1. ordered In0.75Al0.25P in P-43m: the study of doping limits (r2SCAN+rVV10, against HSE06's band edges) n-type doping limit below the conduction-band bottom -0.35 eV, p-type doping limit above the valence-band top -0.17 eV
2. MoSc2O6 in P4_2/mnm: the study of doping limits (r2SCAN, against HSE06's band edges) n-type doping limit below the conduction-band bottom 0.04 eV, p-type doping limit above the valence-band top 1.80 eV
3. ScP5 in P21/m: the study of doping limits (r2SCAN, against HSE06's band edges) n-type doping limit below the conduction-band bottom -1.03 eV
4. Sm2S3 (samarium sesquisulfide) in Pnma: the study of doping limits (r2SCAN, against HSE06's band edges) n-type doping limit below the conduction-band bottom -1.40 eV, p-type doping limit above the valence-band top 0.12 eV, higher doping limit 0.12 eV
5. In2HgCu2S5 in Cm: the study of doping limits (r2SCAN+rVV10, against HSE06's band edges) n-type doping limit below the conduction-band bottom 0.18 eV, p-type doping limit above the valence-band top 0.11 eV, lower doping limit 0.11 eV
6. In4Sc2O9 in P-3c1: the study of doping limits (r2SCAN, against HSE06's band edges) n-type doping limit below the conduction-band bottom -0.52 eV, p-type doping limit above the valence-band top 0.85 eV
7. sphalerite zinc(II) selenide: the study of doping limits (r2SCAN, against HSE06's band edges) n-type doping limit below the conduction-band bottom -0.15 eV, p-type doping limit above the valence-band top -0.47 eV
8. Al4CdP4Se in R3m: the study of doping limits (r2SCAN+rVV10, against HSE06's band edges) n-type doping limit below the conduction-band bottom 0.172 eV, p-type doping limit above the valence-band top 0.67 eV
9. CuBi2KS4 in Cmc2_1: the study of doping limits (r2SCAN+rVV10, against HSE06's band edges) n-type doping limit below the conduction-band bottom 0.41 eV, p-type doping limit above the valence-band top 0.51 eV, higher doping limit 0.51 eV
10. hexagonal perovskite barium nickel trioxide: the study of doping limits (r2SCAN, against HSE06's band edges) n-type doping limit below the conduction-band bottom -0.23 eV
11. HgSb4Te7 in P-3m1: the study of doping limits (r2SCAN+rVV10, against HSE06's band edges) n-type doping limit below the conduction-band bottom 0.106 eV
12. příbramite (copper antimony diselenide) in Pnma: the study of doping limits (r2SCAN+rVV10, against HSE06's band edges) n-type doping limit below the conduction-band bottom 0.48 eV, p-type doping limit above the valence-band top -0.31 eV, lower doping limit -0.31 eV
13. PbSb2Te4 in R-3m: the study of doping limits (r2SCAN+rVV10, against HSE06's band edges) n-type doping limit below the conduction-band bottom 0.38 eV, p-type doping limit above the valence-band top -0.08 eV, higher doping limit 0.38 eV
14. magnesium aluminum oxide spinel in Fd-3m: the study of doping limits (r2SCAN, against HSE06's band edges) n-type doping limit below the conduction-band bottom 1.14 eV, p-type doping limit above the valence-band top 2.44 eV
15. Zn2Cd2KP3 in R-3m: the study of doping limits (r2SCAN, against HSE06's band edges) n-type doping limit below the conduction-band bottom 0.35 eV, p-type doping limit above the valence-band top -0.36 eV
16. Si2ON2 in Cmc21: the study of doping limits (r2SCAN, against HSE06's band edges) n-type doping limit below the conduction-band bottom 1.34 eV, p-type doping limit above the valence-band top 1.36 eV